monoclinic HfO2 (P21/c), Si on Hf's site next to a vacancy of O, on the O site with 3 Hf neighbours at a mean 2.08 Å, net spin 0 μB at charge +2 and 1 μB at charge +1 by r2SCAN (remark: one charge is never the lowest (negative U); the host also self-traps holes; such energies were too low in their lab check) -> vertical emission energy for radiative capture of a hole by the defect in charge state +1 2.08 eV
ordered Hf0.5Zr0.5O2 (Pc), vacant Hf site (Va_Hf), total magnetic moment 1 μB for q = -1 and 0 μB for q = -2 by r2SCAN (remark: the host also self-traps holes; such energies were too low in their lab check) -> vertical emission energy for radiative capture of a hole by the defect in charge state -2 0.12 eV, vertical photoionization energy for hole emission from charge state -1 2.55 eV
4H-SiC (P63mc), interstitial C next to interstitial O, net spin 0 μB at charge 0 and 1 μB at charge -1, in a metastable form at charge 0 by HISS (remark: such values missed their lab check) -> vertical emission energy for radiative capture of an electron by the defect in charge state 0 1.04 eV, vertical optical ionization energy, electron to the conduction band, initial charge state -1 2.14 eV, vertical emission energy for radiative capture of a hole by the defect in charge state -1 1.54 eV, vertical photoionization energy for hole emission from charge state 0 2.64 eV
α-Al2O3 (R-3c), Nb on Al's site, net spin 1 μB at charge +1 and 2 μB at charge 0 by r2SCAN (remark: such energies were too low in their lab check) -> vertical emission energy for radiative capture of an electron by the defect in charge state +1 1.98 eV, vertical optical ionization energy, electron to the conduction band, initial charge state 0 4.28 eV, vertical emission energy for radiative capture of a hole by the defect in charge state 0 2.87 eV, vertical photoionization energy for hole emission from charge state +1 5.17 eV
monoclinic ZrO2, substitutional Pd impurity at the Zr site (Pd_Zr), total spin moment of 1 μB in the -1 charge state and 0 μB in the -2 charge state, with a metastable structure in the -2 charge state by HSE06 (remark: a lower electronic state was found; such energies were too low in their lab check) -> vertical emission energy for radiative capture of an electron by the defect in charge state -1 1.08 eV, vertical optical ionization energy, electron to the conduction band, initial charge state -2 3.17 eV
beta-Ga2O3, substitutional As impurity at the Ga site (As_Ga), Ga site surrounded by 4 O atoms averaging 1.84 Å away, m_tot(q = +2) = 0 μB, m_tot(q = +1) = 1 μB by r2SCAN (remark: one charge is never the lowest (negative U); the host also self-traps holes; such energies were too low in their lab check) -> vertical emission energy for radiative capture of a hole by the defect in charge state +1 0.64 eV
zincblende BAs, substitutional Sc impurity at the B site (Sc_B), total magnetic moment 1 μB for q = +1 and 0 μB for q = 0 by HISS (remark: it has rearranged away from the named sites; such values missed their lab check) -> vertical emission energy for radiative capture of an electron by the defect in charge state +1 1.38 eV, vertical photoionization energy for hole emission from charge state +1 0.77 eV
GaN, In–vacancy defect pair (In_Ga–Va_Ga), total spin moment of 2 μB in the -1 charge state and 1 μB in the -2 charge state, with a metastable structure in the -2 charge state by r2SCAN (remark: such energies were too low in their lab check) -> vertical emission energy for radiative capture of an electron by the defect in charge state -1 0.60 eV, vertical optical ionization energy, electron to the conduction band, initial charge state -2 1.34 eV, vertical emission energy for radiative capture of a hole by the defect in charge state -2 1.03 eV, vertical photoionization energy for hole emission from charge state -1 1.76 eV
ZrSiO4 (I41/amd), substitutional N impurity at the O site (N_O), total magnetic moment 0 μB for q = +1 and 1 μB for q = 0 by HISS (remark: one charge is never the lowest (negative U); the same atoms are lower as another defect; a lower electronic state was found; such values missed their lab check) -> vertical emission energy for radiative capture of an electron by the defect in charge state +1 0.39 eV, vertical photoionization energy for hole emission from charge state +1 7.03 eV
Si, Bi–Si defect pair (Bi_Si–Si_i), total spin moment of 1 μB in the +2 charge state and 0 μB in the +1 charge state, with a metastable structure in the +1 charge state by HISS (remark: one charge is never the lowest (negative U); it has rearranged away from the named sites; the pair isn't bound at some charges; such values missed their lab check) -> vertical emission energy for radiative capture of an electron by the defect in charge state +2 0.57 eV, vertical optical ionization energy, electron to the conduction band, initial charge state +1 1.10 eV, vertical emission energy for radiative capture of a hole by the defect in charge state +1 0.31 eV, vertical photoionization energy for hole emission from charge state +2 0.85 eV
zincblende ZnS, vacant Zn site (Va_Zn), total magnetic moment 0 μB for q = 0 and 1 μB for q = -1 by DD-r²SCAN (remark: one charge is never the lowest (negative U); such values missed their lab check) -> vertical emission energy for radiative capture of an electron by the defect in charge state 0 0.28 eV, vertical photoionization energy for hole emission from charge state 0 3.65 eV
hexagonal La2O3 (P-3m1), C on O's site, net spin 0 μB at charge +4 and 1 μB at charge +3, in a metastable form at charge +4 by DD-r²SCAN (remark: one charge is never the lowest (negative U); such values missed their lab check) -> vertical emission energy for radiative capture of an electron by the defect in charge state +4 1.63 eV, vertical optical ionization energy, electron to the conduction band, initial charge state +3 4.34 eV